Compound; Symmetry; System; Method; Remark; m_loc(Ru defect), sign relative to the total moment of the cell [μB]
Au; Fm-3m; Ru_Au center; RPBE; it's magnetic in only some functionals; 0.00